Computed values

Task: estimate the r²SCAN+rVV10 result for gadolinium- and fluorine-doped TiO2 of the α-PbO2 type (1 Gd in place of titanium and 1 F in place of oxygen in 16 formula units) (energetically preferred among sampled configurations, mechanically free, P1 structure) (remark: not checked against measurements; the α-PbO2-type cell is partly reconstructed; the α-PbO2-type cell's phonons weren't tested).
Answer: average bond length dav of Ti 1.939 Å, effective number of neighbours coordinating titanium 5.4, average bond length dav of Gd 2.214 Å and effective number of neighbours coordinating gadolinium 5.9